Relaxed structures from a DFT study of the reaction Ga(CH3)2* → GaCH3* + CH3* (decomposition of an adsorbed fragment; the group's CH3 moves to a surface Ge atom that is three or more bonds from its site, and its Ga atom bonds to a surface Ge atom that is bonded to its site) at neighbouring atoms of two dimers in one row (Ge-Ga(CH3)2 and Ge-CH3) on otherwise clean Ge(001)-2×1

They can include metastable forms and reference structures, such as a clean host or a free molecule. Learned potentials proposed many of the starting structures, and made any amorphous part.

A slab (C3GaGe112H41), relaxed in r2SCAN+rVV10 with the first 64 atoms held:
157
Lattice="16.001 0 0 0 16.001 0 0 0 27.5" pbc="T T F"
H 2 0.829 6
H 6 0.829 6
H 10.001 0.829 6
H 14.001 0.829 6
H 2 3.171 6
H 6 3.171 6
H 10.001 3.171 6
H 14.001 3.171 6
H 2 4.829 6
H 6 4.829 6
H 10.001 4.829 6
H 14.001 4.829 6
H 2 7.171 6
H 6 7.171 6
H 10.001 7.171 6
H 14.001 7.171 6
H 2 8.83 6
H 6 8.83 6
H 10.001 8.83 6
H 14.001 8.83 6
H 2 11.172 6
H 6 11.172 6
H 10.001 11.172 6
H 14.001 11.172 6
H 2 12.83 6
H 6 12.83 6
H 10.001 12.83 6
H 14.001 12.83 6
H 2 15.172 6
H 6 15.172 6
H 10.001 15.172 6
H 14.001 15.172 6
Ge 2 2 7
Ge 6 2 7
Ge 10.001 2 7
Ge 14.001 2 7
Ge 2 6 7
Ge 6 6 7
Ge 10.001 6 7
Ge 14.001 6 7
Ge 2 10.001 7
Ge 6 10.001 7
Ge 10.001 10.001 7
Ge 14.001 10.001 7
Ge 2 14.001 7
Ge 6 14.001 7
Ge 10.001 14.001 7
Ge 14.001 14.001 7
Ge 0 2 8.414
Ge 4 2 8.414
Ge 8.001 2 8.414
Ge 12.001 2 8.414
Ge 0 6 8.414
Ge 4 6 8.414
Ge 8.001 6 8.414
Ge 12.001 6 8.414
Ge 0 10.001 8.414
Ge 4 10.001 8.414
Ge 8.001 10.001 8.414
Ge 12.001 10.001 8.414
Ge 0 14.001 8.414
Ge 4 14.001 8.414
Ge 8.001 14.001 8.414
Ge 12.001 14.001 8.414
Ge 4.06 0.002 9.824
Ge 7.991 0.007 9.834
Ge 12.046 0.004 9.84
Ge 15.974 -0.001 9.832
Ge 4.016 3.996 9.819
Ge 7.941 3.998 9.815
Ge 12.035 3.989 9.805
Ge 15.953 3.997 9.815
Ge 4.054 8.005 9.816
Ge 7.97 8.003 9.813
Ge 12.055 8.011 9.814
Ge 15.984 8.005 9.823
Ge 4.024 11.998 9.834
Ge 7.962 11.991 9.84
Ge 12.014 11.996 9.835
Ge 15.936 12.003 9.823
Ge 2.027 -0.001 11.143
Ge 1.976 4.001 11.143
Ge 9.992 3.969 11.103
Ge 2.028 8.006 11.143
Ge 10.017 8.036 11.117
Ge 1.967 12.005 11.142
Ge 9.989 11.98 11.193
Ge 10.019 15.99 11.189
Ge 6.028 0.003 11.33
Ge 5.972 3.998 11.32
Ge 13.988 3.983 11.309
Ge 6.012 8.016 11.317
Ge 14.018 8.027 11.317
Ge 5.989 11.992 11.342
Ge 13.976 12.021 11.335
Ge 14.014 15.98 11.347
Ge 9.999 5.996 12.395
Ge 1.995 2.001 12.53
Ge 2.008 6.003 12.527
Ge 1.989 10.005 12.533
Ge 1.993 14.003 12.538
Ge 9.969 2.028 12.575
Ge 9.941 9.954 12.604
Ge 10.04 13.989 12.563
Ge 5.985 6.005 12.749
Ge 14.056 6.002 12.726
Ge 5.985 2.006 12.797
Ge 14.008 1.995 12.788
Ge 6.004 9.995 12.819
Ge 13.982 10.016 12.792
Ge 5.999 14.003 12.787
Ge 13.941 13.999 12.843
Ge 8.135 5.997 13.931
Ge 11.946 6.024 13.995
Ge 11.926 1.845 14.145
Ge 3.901 1.876 14.131
Ge 0.09 2.125 14.13
Ge 0.099 5.875 14.122
Ge 3.919 6.14 14.122
Ge 3.901 9.879 14.125
Ge 0.071 10.145 14.125
Ge 0.067 13.87 14.123
Ge 8.092 13.912 14.11
Ge 3.912 14.133 14.13
Ge 8.048 2.111 14.189
Ge 8.071 9.977 14.205
Ge 11.913 10.229 14.158
Ge 11.849 13.956 14.2
Ge 3.015 4.012 14.915
Ge 11.012 3.97 14.894
Ge 0.974 8.016 14.904
Ge 11.013 8.091 14.888
Ge 3.004 12.007 14.916
Ge 0.984 15.99 14.916
Ge 9.04 15.999 14.954
Ge 8.618 4.154 15.533
Ge 8.605 7.877 15.476
Ge 8.849 11.975 15.452
Ge 3.375 0.003 15.743
Ge 0.62 4.003 15.74
Ge 3.363 8.009 15.736
Ge 0.614 12.009 15.741
Ge 11.414 15.948 15.705
Ge 11.398 12.053 15.796
H 5.708 5.876 16.775
H 6.846 12.097 17.049
C 7.925 12.039 17.196
Ga 8.196 6.104 17.352
C 6.27 5.986 17.703
H 8.164 11.137 17.759
H 8.263 12.91 17.757
H 10.661 6.021 18.055
H 5.92 6.887 18.209
H 6.067 5.121 18.339
C 9.714 6.051 18.595
H 9.646 5.167 19.232
H 9.703 6.943 19.225

A slab (C3GaGe112H41), relaxed in r2SCAN+rVV10 with the first 64 atoms held:
157
Lattice="16.001 0 0 0 16.001 0 0 0 27.5" pbc="T T F"
H 2 0.829 6
H 6 0.829 6
H 10.001 0.829 6
H 14.001 0.829 6
H 2 3.171 6
H 6 3.171 6
H 10.001 3.171 6
H 14.001 3.171 6
H 2 4.829 6
H 6 4.829 6
H 10.001 4.829 6
H 14.001 4.829 6
H 2 7.171 6
H 6 7.171 6
H 10.001 7.171 6
H 14.001 7.171 6
H 2 8.83 6
H 6 8.83 6
H 10.001 8.83 6
H 14.001 8.83 6
H 2 11.172 6
H 6 11.172 6
H 10.001 11.172 6
H 14.001 11.172 6
H 2 12.83 6
H 6 12.83 6
H 10.001 12.83 6
H 14.001 12.83 6
H 2 15.172 6
H 6 15.172 6
H 10.001 15.172 6
H 14.001 15.172 6
Ge 2 2 7
Ge 6 2 7
Ge 10.001 2 7
Ge 14.001 2 7
Ge 2 6 7
Ge 6 6 7
Ge 10.001 6 7
Ge 14.001 6 7
Ge 2 10.001 7
Ge 6 10.001 7
Ge 10.001 10.001 7
Ge 14.001 10.001 7
Ge 2 14.001 7
Ge 6 14.001 7
Ge 10.001 14.001 7
Ge 14.001 14.001 7
Ge 0 2 8.414
Ge 4 2 8.414
Ge 8.001 2 8.414
Ge 12.001 2 8.414
Ge 0 6 8.414
Ge 4 6 8.414
Ge 8.001 6 8.414
Ge 12.001 6 8.414
Ge 0 10.001 8.414
Ge 4 10.001 8.414
Ge 8.001 10.001 8.414
Ge 12.001 10.001 8.414
Ge 0 14.001 8.414
Ge 4 14.001 8.414
Ge 8.001 14.001 8.414
Ge 12.001 14.001 8.414
Ge 7.942 0 9.829
Ge 12.009 0.003 9.828
Ge 15.933 -0.001 9.827
Ge 4.056 3.998 9.818
Ge 7.983 4.002 9.821
Ge 12.063 4 9.822
Ge 15.985 4 9.823
Ge 4.013 8 9.822
Ge 7.945 8.001 9.82
Ge 12.023 7.998 9.818
Ge 15.938 8.001 9.823
Ge 4.066 12.002 9.822
Ge 7.994 11.999 9.831
Ge 12.064 12.001 9.823
Ge 15.988 12.003 9.825
Ge 4.016 15.999 9.829
Ge 1.966 0 11.145
Ge 2.028 4.002 11.143
Ge 10.028 3.996 11.139
Ge 1.968 8.004 11.143
Ge 9.984 8.018 11.133
Ge 2.034 12.009 11.14
Ge 10.044 12.019 11.155
Ge 9.97 15.99 11.159
Ge 6.022 3.985 11.319
Ge 14.03 3.992 11.328
Ge 5.974 8.009 11.319
Ge 13.972 8.006 11.332
Ge 6.028 12.011 11.328
Ge 14.031 12.008 11.327
Ge 5.974 15.984 11.335
Ge 13.964 15.995 11.334
Ge 1.995 2.003 12.532
Ge 10.002 2.008 12.536
Ge 1.993 6.003 12.531
Ge 10.002 6.012 12.505
Ge 1.996 10.008 12.525
Ge 9.992 10 12.519
Ge 1.997 14.003 12.542
Ge 9.968 14.008 12.558
Ge 5.991 1.99 12.787
Ge 13.993 1.996 12.795
Ge 5.962 5.995 12.756
Ge 14.008 5.995 12.78
Ge 5.995 10.005 12.778
Ge 13.995 10.01 12.791
Ge 6.028 13.995 12.816
Ge 13.973 13.998 12.804
Ge 8.073 1.825 14.128
Ge 0.082 1.865 14.129
Ge 3.906 2.118 14.125
Ge 11.903 2.107 14.136
Ge 11.912 5.844 14.104
Ge 3.901 5.866 14.126
Ge 8.059 6.019 14.057
Ge 0.086 6.125 14.131
Ge 0.086 9.873 14.123
Ge 8.106 10.045 14.056
Ge 3.907 10.13 14.112
Ge 11.905 10.2 14.125
Ge 11.886 13.842 14.148
Ge 3.924 13.862 14.128
Ge 0.074 14.127 14.127
Ge 8.119 14.033 14.15
Ge 8.995 3.933 14.924
Ge 0.982 3.992 14.919
Ge 3.016 8.002 14.916
Ge 11.165 8.021 14.891
Ge 0.982 12.002 14.918
Ge 3.011 15.985 14.914
Ge 10.986 15.973 14.907
Ge 8.716 8.015 15.339
Ge 8.786 12.001 15.38
Ge 3.377 3.992 15.739
Ge 11.387 3.991 15.742
Ge 0.62 8.002 15.741
Ge 3.377 11.992 15.737
Ge 0.621 15.994 15.74
Ge 8.609 15.954 15.716
Ge 11.338 12.005 15.792
H 5.408 9.044 16.847
H 5.444 7.289 17.035
H 6.798 11.743 16.994
C 7.869 11.901 17.134
C 5.768 8.231 17.486
Ga 7.726 8.299 17.546
H 8.291 11.085 17.726
H 8.021 12.83 17.685
H 5.317 8.333 18.473
H 9.762 9.088 18.891
C 8.823 8.592 19.134
H 9.064 7.619 19.572
H 8.284 9.175 19.881

A slab (C3GaGe112H41), relaxed in r2SCAN+rVV10 with the first 64 atoms held:
157
Lattice="16.001 0 0 0 16.001 0 0 0 27.5" pbc="T T F"
H 2 0.829 6
H 6 0.829 6
H 10.001 0.829 6
H 14.001 0.829 6
H 2 3.171 6
H 6 3.171 6
H 10.001 3.171 6
H 14.001 3.171 6
H 2 4.829 6
H 6 4.829 6
H 10.001 4.829 6
H 14.001 4.829 6
H 2 7.171 6
H 6 7.171 6
H 10.001 7.171 6
H 14.001 7.171 6
H 2 8.83 6
H 6 8.83 6
H 10.001 8.83 6
H 14.001 8.83 6
H 2 11.172 6
H 6 11.172 6
H 10.001 11.172 6
H 14.001 11.172 6
H 2 12.83 6
H 6 12.83 6
H 10.001 12.83 6
H 14.001 12.83 6
H 2 15.172 6
H 6 15.172 6
H 10.001 15.172 6
H 14.001 15.172 6
Ge 2 2 7
Ge 6 2 7
Ge 10.001 2 7
Ge 14.001 2 7
Ge 2 6 7
Ge 6 6 7
Ge 10.001 6 7
Ge 14.001 6 7
Ge 2 10.001 7
Ge 6 10.001 7
Ge 10.001 10.001 7
Ge 14.001 10.001 7
Ge 2 14.001 7
Ge 6 14.001 7
Ge 10.001 14.001 7
Ge 14.001 14.001 7
Ge 0 2 8.414
Ge 4 2 8.414
Ge 8.001 2 8.414
Ge 12.001 2 8.414
Ge 0 6 8.414
Ge 4 6 8.414
Ge 8.001 6 8.414
Ge 12.001 6 8.414
Ge 0 10.001 8.414
Ge 4 10.001 8.414
Ge 8.001 10.001 8.414
Ge 12.001 10.001 8.414
Ge 0 14.001 8.414
Ge 4 14.001 8.414
Ge 8.001 14.001 8.414
Ge 12.001 14.001 8.414
Ge 7.942 0 9.829
Ge 12.008 0.003 9.828
Ge 15.933 -0.001 9.826
Ge 4.056 3.998 9.819
Ge 7.983 4.002 9.821
Ge 12.064 4 9.822
Ge 15.986 4 9.823
Ge 4.012 8 9.822
Ge 7.944 8.001 9.82
Ge 12.023 7.998 9.818
Ge 15.938 8.001 9.823
Ge 4.065 12.003 9.822
Ge 7.993 11.999 9.83
Ge 12.064 12.001 9.823
Ge 15.988 12.003 9.825
Ge 4.016 15.999 9.829
Ge 1.965 -0.001 11.144
Ge 2.028 4 11.144
Ge 10.029 3.995 11.14
Ge 1.968 8.002 11.144
Ge 9.983 8.018 11.132
Ge 2.034 12.008 11.141
Ge 10.043 12.019 11.155
Ge 9.97 15.989 11.16
Ge 6.021 3.986 11.319
Ge 14.03 3.993 11.329
Ge 5.973 8.009 11.318
Ge 13.972 8.006 11.332
Ge 6.027 12.013 11.327
Ge 14.031 12.009 11.327
Ge 5.974 15.985 11.336
Ge 13.964 15.995 11.334
Ge 1.996 2.001 12.532
Ge 10.002 2.007 12.537
Ge 1.994 6.002 12.533
Ge 10.002 6.012 12.503
Ge 1.996 10.006 12.527
Ge 9.992 9.999 12.517
Ge 1.997 14.003 12.54
Ge 9.966 14.006 12.56
Ge 5.991 1.991 12.788
Ge 13.993 1.996 12.796
Ge 5.96 5.996 12.755
Ge 14.008 5.996 12.781
Ge 5.995 10.006 12.776
Ge 13.996 10.01 12.791
Ge 6.029 13.997 12.817
Ge 13.973 13.999 12.804
Ge 8.072 1.827 14.13
Ge 0.083 1.865 14.129
Ge 3.907 2.121 14.126
Ge 11.904 2.109 14.137
Ge 11.911 5.846 14.103
Ge 3.901 5.87 14.129
Ge 8.059 6.019 14.054
Ge 0.087 6.129 14.132
Ge 0.087 9.876 14.125
Ge 8.104 10.045 14.052
Ge 3.909 10.134 14.112
Ge 11.905 10.201 14.124
Ge 11.885 13.844 14.147
Ge 3.923 13.866 14.125
Ge 0.074 14.129 14.127
Ge 8.119 14.033 14.154
Ge 8.992 3.935 14.928
Ge 0.984 3.995 14.916
Ge 3.017 8.008 14.918
Ge 11.162 8.022 14.888
Ge 0.983 12.005 14.917
Ge 3.012 15.989 14.915
Ge 10.986 15.976 14.908
Ge 8.712 8.019 15.333
Ge 8.785 11.997 15.382
Ge 3.377 3.993 15.741
Ge 11.384 3.994 15.741
Ge 0.621 8.006 15.746
Ge 3.377 11.998 15.735
Ge 0.621 15.996 15.741
Ge 8.608 15.956 15.718
Ge 11.337 12.005 15.789
H 5.434 9.117 16.891
H 5.412 7.353 16.972
H 6.795 11.749 16.996
C 7.869 11.879 17.135
Ga 7.724 8.238 17.55
C 5.764 8.255 17.48
H 8.273 11.038 17.706
H 8.045 12.789 17.71
H 5.312 8.311 18.471
H 9.684 9.055 18.97
C 8.849 8.373 19.139
H 9.272 7.386 19.345
H 8.286 8.7 20.013

A slab (C3GaGe112H43), relaxed in r2SCAN+rVV10 with the first 64 atoms held:
159
Lattice="16.001 0 0 0 16.001 0 0 0 27.5" pbc="T T F"
H 2 0.829 6
H 6 0.829 6
H 10.001 0.829 6
H 14.001 0.829 6
H 2 3.171 6
H 6 3.171 6
H 10.001 3.171 6
H 14.001 3.171 6
H 2 4.829 6
H 6 4.829 6
H 10.001 4.829 6
H 14.001 4.829 6
H 2 7.171 6
H 6 7.171 6
H 10.001 7.171 6
H 14.001 7.171 6
H 2 8.83 6
H 6 8.83 6
H 10.001 8.83 6
H 14.001 8.83 6
H 2 11.172 6
H 6 11.172 6
H 10.001 11.172 6
H 14.001 11.172 6
H 2 12.83 6
H 6 12.83 6
H 10.001 12.83 6
H 14.001 12.83 6
H 2 15.172 6
H 6 15.172 6
H 10.001 15.172 6
H 14.001 15.172 6
Ge 2 2 7
Ge 6 2 7
Ge 10.001 2 7
Ge 14.001 2 7
Ge 2 6 7
Ge 6 6 7
Ge 10.001 6 7
Ge 14.001 6 7
Ge 2 10.001 7
Ge 6 10.001 7
Ge 10.001 10.001 7
Ge 14.001 10.001 7
Ge 2 14.001 7
Ge 6 14.001 7
Ge 10.001 14.001 7
Ge 14.001 14.001 7
Ge 0 2 8.414
Ge 4 2 8.414
Ge 8.001 2 8.414
Ge 12.001 2 8.414
Ge 0 6 8.414
Ge 4 6 8.414
Ge 8.001 6 8.414
Ge 12.001 6 8.414
Ge 0 10.001 8.414
Ge 4 10.001 8.414
Ge 8.001 10.001 8.414
Ge 12.001 10.001 8.414
Ge 0 14.001 8.414
Ge 4 14.001 8.414
Ge 8.001 14.001 8.414
Ge 12.001 14.001 8.414
Ge 4.02 -0.001 9.828
Ge 7.943 0.001 9.825
Ge 12.015 0.002 9.823
Ge 15.942 0.001 9.823
Ge 4.059 4 9.823
Ge 7.988 3.997 9.822
Ge 12.059 3.999 9.827
Ge 15.979 4.001 9.829
Ge 4.015 8 9.824
Ge 7.954 8 9.822
Ge 12.021 7.997 9.819
Ge 15.939 8 9.823
Ge 4.061 12.002 9.823
Ge 7.982 12.003 9.819
Ge 12.051 12.001 9.822
Ge 15.983 12.001 9.826
Ge 1.972 -0.001 11.145
Ge 2.027 4.001 11.144
Ge 10.025 4.002 11.15
Ge 1.969 8 11.143
Ge 9.987 7.999 11.141
Ge 2.029 12.004 11.144
Ge 10.019 12 11.14
Ge 9.976 15.994 11.149
Ge 13.973 0.007 11.325
Ge 6.03 3.994 11.323
Ge 14.022 4.009 11.341
Ge 5.982 8.005 11.316
Ge 13.974 7.994 11.332
Ge 6.028 12.007 11.327
Ge 14.019 11.995 11.326
Ge 5.978 15.994 11.335
Ge 2.001 2.001 12.532
Ge 10.001 1.997 12.537
Ge 1.997 6 12.533
Ge 10.039 5.998 12.52
Ge 1.999 10.002 12.529
Ge 10.014 9.999 12.496
Ge 2.002 14.002 12.538
Ge 9.963 13.999 12.519
Ge 6 1.999 12.792
Ge 14.003 2.002 12.797
Ge 5.99 6.002 12.769
Ge 13.981 6.004 12.814
Ge 6.007 9.998 12.776
Ge 14.003 9.998 12.791
Ge 6.02 14 12.804
Ge 14.014 14.002 12.776
Ge 8.132 9.988 14.04
Ge 0.092 1.873 14.131
Ge 8.085 1.861 14.137
Ge 3.913 2.128 14.128
Ge 11.916 2.147 14.141
Ge 3.912 5.874 14.118
Ge 11.874 5.918 14.134
Ge 0.085 6.135 14.132
Ge 8.096 6.055 14.069
Ge 0.091 9.866 14.133
Ge 11.881 9.996 14.07
Ge 3.916 10.131 14.109
Ge 3.923 13.87 14.126
Ge 11.903 13.975 14.071
Ge 0.09 14.129 14.136
Ge 8.12 14.079 14.128
Ge 10.959 0.05 14.938
Ge 0.989 4.006 14.916
Ge 9.026 3.969 14.934
Ge 3.026 8.004 14.923
Ge 0.99 11.996 14.92
Ge 3.017 15.997 14.918
Ge 11.257 7.982 15.321
Ge 8.693 12.005 15.321
Ge 11.195 11.989 15.326
Ge 8.757 8.021 15.403
Ge 0.626 0.002 15.745
Ge 3.383 4.004 15.736
Ge 11.408 4.029 15.738
Ge 3.385 11.994 15.732
Ge 8.578 15.976 15.732
Ge 0.629 7.999 15.755
H 11.789 8.025 16.768
H 5.283 8.958 16.848
H 11.755 12.007 16.761
H 5.346 7.192 16.906
H 6.934 11.728 17.147
C 8.013 11.888 17.17
C 5.643 8.104 17.432
Ga 7.603 8.193 17.535
H 8.5 11.06 17.689
H 8.223 12.811 17.711
H 5.172 8.125 18.415
H 9.577 8.883 19.033
C 8.604 8.421 19.199
H 8.779 7.429 19.627
H 8.04 9.005 19.927

A slab (C3GaGe112H41), relaxed in r2SCAN+rVV10 with the first 64 atoms held:
157
Lattice="16.001 0 0 0 16.001 0 0 0 27.5" pbc="T T F"
H 2 0.829 6
H 6 0.829 6
H 10.001 0.829 6
H 14.001 0.829 6
H 2 3.171 6
H 6 3.171 6
H 10.001 3.171 6
H 14.001 3.171 6
H 2 4.829 6
H 6 4.829 6
H 10.001 4.829 6
H 14.001 4.829 6
H 2 7.171 6
H 6 7.171 6
H 10.001 7.171 6
H 14.001 7.171 6
H 2 8.83 6
H 6 8.83 6
H 10.001 8.83 6
H 14.001 8.83 6
H 2 11.172 6
H 6 11.172 6
H 10.001 11.172 6
H 14.001 11.172 6
H 2 12.83 6
H 6 12.83 6
H 10.001 12.83 6
H 14.001 12.83 6
H 2 15.172 6
H 6 15.172 6
H 10.001 15.172 6
H 14.001 15.172 6
Ge 2 2 7
Ge 6 2 7
Ge 10.001 2 7
Ge 14.001 2 7
Ge 2 6 7
Ge 6 6 7
Ge 10.001 6 7
Ge 14.001 6 7
Ge 2 10.001 7
Ge 6 10.001 7
Ge 10.001 10.001 7
Ge 14.001 10.001 7
Ge 2 14.001 7
Ge 6 14.001 7
Ge 10.001 14.001 7
Ge 14.001 14.001 7
Ge 0 2 8.414
Ge 4 2 8.414
Ge 8.001 2 8.414
Ge 12.001 2 8.414
Ge 0 6 8.414
Ge 4 6 8.414
Ge 8.001 6 8.414
Ge 12.001 6 8.414
Ge 0 10.001 8.414
Ge 4 10.001 8.414
Ge 8.001 10.001 8.414
Ge 12.001 10.001 8.414
Ge 0 14.001 8.414
Ge 4 14.001 8.414
Ge 8.001 14.001 8.414
Ge 12.001 14.001 8.414
Ge 7.942 0 9.829
Ge 12.009 0.003 9.828
Ge 15.934 -0.001 9.827
Ge 4.055 3.998 9.819
Ge 7.982 4.002 9.82
Ge 12.062 4 9.822
Ge 15.984 3.999 9.822
Ge 4.013 8.001 9.822
Ge 7.945 8.001 9.821
Ge 12.024 7.998 9.818
Ge 15.938 8.002 9.823
Ge 4.066 12.002 9.822
Ge 7.995 11.999 9.831
Ge 12.064 12.001 9.823
Ge 15.989 12.003 9.824
Ge 4.016 15.999 9.829
Ge 1.966 -0.001 11.145
Ge 2.026 4 11.143
Ge 10.027 3.998 11.139
Ge 1.968 8.003 11.142
Ge 9.984 8.015 11.134
Ge 2.034 12.007 11.141
Ge 10.044 12.018 11.157
Ge 9.971 15.995 11.159
Ge 6.021 3.986 11.318
Ge 14.029 3.993 11.328
Ge 5.975 8.008 11.32
Ge 13.972 8.005 11.332
Ge 6.028 12.012 11.327
Ge 14.032 12.008 11.326
Ge 5.974 15.986 11.336
Ge 13.964 15.996 11.334
Ge 1.995 2.001 12.532
Ge 9.999 2.012 12.537
Ge 1.992 6.001 12.529
Ge 10.001 6.011 12.506
Ge 1.997 10.006 12.527
Ge 9.992 9.996 12.522
Ge 1.998 14.002 12.541
Ge 9.967 14.011 12.557
Ge 5.992 1.992 12.788
Ge 13.991 1.997 12.796
Ge 5.963 5.995 12.757
Ge 14.007 5.995 12.781
Ge 5.995 10.006 12.779
Ge 13.998 10.011 12.791
Ge 6.028 13.996 12.815
Ge 13.975 13.997 12.802
Ge 8.072 1.828 14.13
Ge 0.081 1.865 14.129
Ge 3.906 2.122 14.126
Ge 11.9 2.11 14.135
Ge 11.91 5.845 14.104
Ge 3.898 5.869 14.121
Ge 8.06 6.018 14.059
Ge 0.087 6.127 14.129
Ge 0.088 9.872 14.125
Ge 8.105 10.04 14.06
Ge 3.909 10.133 14.113
Ge 11.908 10.202 14.127
Ge 11.888 13.843 14.146
Ge 3.923 13.866 14.127
Ge 8.12 14.038 14.15
Ge 0.075 14.126 14.127
Ge 8.992 3.933 14.933
Ge 0.984 3.994 14.915
Ge 3.018 8.006 14.918
Ge 11.168 8.024 14.896
Ge 0.984 12.001 14.918
Ge 3.012 15.99 14.915
Ge 10.985 15.973 14.905
Ge 8.719 8.012 15.344
Ge 8.784 12.003 15.379
Ge 3.376 3.998 15.738
Ge 11.385 3.993 15.747
Ge 0.62 8.001 15.745
Ge 3.377 11.995 15.736
Ge 0.621 15.995 15.74
Ge 8.608 15.956 15.718
Ge 11.337 12.009 15.788
H 5.424 7.362 16.819
H 5.387 9.125 16.948
H 6.794 11.786 16.997
C 7.869 11.915 17.134
C 5.739 8.209 17.435
Ga 7.697 8.284 17.535
H 8.271 11.086 17.722
H 8.048 12.837 17.688
H 5.275 8.138 18.419
H 9.705 9.041 18.949
C 8.737 8.587 19.16
H 8.916 7.621 19.641
H 8.184 9.214 19.86

A slab (C3GaGe112H41), relaxed in r2SCAN+rVV10 with the first 64 atoms held:
157
Lattice="16.001 0 0 0 16.001 0 0 0 27.5" pbc="T T F"
H 2 0.829 6
H 6 0.829 6
H 10.001 0.829 6
H 14.001 0.829 6
H 2 3.171 6
H 6 3.171 6
H 10.001 3.171 6
H 14.001 3.171 6
H 2 4.829 6
H 6 4.829 6
H 10.001 4.829 6
H 14.001 4.829 6
H 2 7.171 6
H 6 7.171 6
H 10.001 7.171 6
H 14.001 7.171 6
H 2 8.83 6
H 6 8.83 6
H 10.001 8.83 6
H 14.001 8.83 6
H 2 11.172 6
H 6 11.172 6
H 10.001 11.172 6
H 14.001 11.172 6
H 2 12.83 6
H 6 12.83 6
H 10.001 12.83 6
H 14.001 12.83 6
H 2 15.172 6
H 6 15.172 6
H 10.001 15.172 6
H 14.001 15.172 6
Ge 2 2 7
Ge 6 2 7
Ge 10.001 2 7
Ge 14.001 2 7
Ge 2 6 7
Ge 6 6 7
Ge 10.001 6 7
Ge 14.001 6 7
Ge 2 10.001 7
Ge 6 10.001 7
Ge 10.001 10.001 7
Ge 14.001 10.001 7
Ge 2 14.001 7
Ge 6 14.001 7
Ge 10.001 14.001 7
Ge 14.001 14.001 7
Ge 0 2 8.414
Ge 4 2 8.414
Ge 8.001 2 8.414
Ge 12.001 2 8.414
Ge 0 6 8.414
Ge 4 6 8.414
Ge 8.001 6 8.414
Ge 12.001 6 8.414
Ge 0 10.001 8.414
Ge 4 10.001 8.414
Ge 8.001 10.001 8.414
Ge 12.001 10.001 8.414
Ge 0 14.001 8.414
Ge 4 14.001 8.414
Ge 8.001 14.001 8.414
Ge 12.001 14.001 8.414
Ge 4.018 -0.001 9.826
Ge 7.942 0 9.825
Ge 12.014 0.002 9.823
Ge 15.942 0.001 9.822
Ge 4.058 3.999 9.821
Ge 7.986 3.998 9.821
Ge 12.057 4 9.827
Ge 15.981 4.001 9.827
Ge 4.015 7.999 9.823
Ge 7.955 8.002 9.827
Ge 12.021 7.999 9.822
Ge 15.939 7.999 9.822
Ge 4.061 12.002 9.822
Ge 7.984 12.002 9.823
Ge 12.051 12.001 9.825
Ge 15.984 12.002 9.824
Ge 1.971 0 11.144
Ge 2.027 4 11.143
Ge 1.969 8 11.141
Ge 2.029 12.004 11.142
Ge 9.975 15.998 11.148
Ge 10.023 4.004 11.151
Ge 9.991 8.006 11.154
Ge 10.023 12.006 11.151
Ge 13.974 0.007 11.322
Ge 6.026 3.99 11.32
Ge 14.023 4.005 11.337
Ge 5.978 8.002 11.317
Ge 13.976 7.992 11.331
Ge 6.026 12.008 11.327
Ge 14.021 11.997 11.324
Ge 5.975 15.995 11.333
Ge 2 2.001 12.532
Ge 9.999 2 12.534
Ge 1.995 6 12.533
Ge 10.027 6.004 12.529
Ge 1.997 10.003 12.525
Ge 9.988 10.008 12.524
Ge 2.002 14.002 12.536
Ge 9.954 14.003 12.53
Ge 5.998 1.997 12.791
Ge 14.001 2 12.794
Ge 5.983 5.996 12.765
Ge 13.986 5.999 12.809
Ge 5.995 9.997 12.775
Ge 14.011 9.998 12.787
Ge 6.016 14.003 12.803
Ge 14.016 14.003 12.773
Ge 0.09 1.872 14.13
Ge 8.083 1.852 14.134
Ge 3.912 2.128 14.128
Ge 11.911 2.133 14.132
Ge 3.909 5.87 14.118
Ge 11.885 5.897 14.131
Ge 8.081 6.045 14.077
Ge 0.085 6.132 14.132
Ge 0.094 9.864 14.131
Ge 8.1 9.987 14.061
Ge 11.904 9.998 14.084
Ge 3.908 10.129 14.107
Ge 3.92 13.87 14.125
Ge 11.915 13.958 14.08
Ge 0.09 14.13 14.133
Ge 8.108 14.085 14.133
Ge 10.966 0.032 14.928
Ge 0.989 4.003 14.916
Ge 9.025 3.959 14.926
Ge 3.025 8.001 14.923
Ge 0.988 11.997 14.917
Ge 3.016 15.997 14.917
Ge 11.264 7.972 15.31
Ge 8.67 12.008 15.325
Ge 8.75 8.012 15.404
Ge 11.202 11.986 15.36
Ge 0.625 0.002 15.744
Ge 3.382 4.003 15.738
Ge 11.407 4.01 15.73
Ge 3.382 11.993 15.73
Ge 8.585 15.976 15.738
Ge 0.627 7.997 15.755
H 5.283 9.016 16.849
H 5.321 7.248 16.878
H 6.89 11.77 17.135
C 7.972 11.915 17.167
C 5.629 8.148 17.419
Ga 7.589 8.216 17.531
H 8.441 11.085 17.7
H 8.191 12.839 17.701
H 5.154 8.16 18.4
H 9.551 8.931 19.03
C 8.578 8.47 19.198
H 8.751 7.486 19.643
H 8.008 9.065 19.912
